Calculated properties

formula	case	method	remark	log10 of the uptake selectivity for Cu(111) over SiO2 (ratio of rates) at 150 °C	log10 of the uptake selectivity for Cu(111) over SiO2 (ratio of rates) at 250 °C
pristine Cu(111) compared to a-SiO2 with a surface OH density of 4.1 per nm²	initial uptake of pentakis(dimethylamido)tantalum after the inhibitor (dimethylamino)trimethylsilane (100 Pa; a full layer wherever it stays), precursor at 10 Pa	transition-state theory on optB88-vdW//r2SCAN+rVV10 (no better than guessing on published processes)	r2SCAN+rVV10 missed its lab check on sticking probabilities; first steps on ideal surfaces, not a film's selectivity; one patch of a glass that a learned potential made; the slab has a lower form; this approach missed its lab check on selectivity; uptake on Cu(111) may be too high; uptake on SiO2 may be too high	37.5	31.9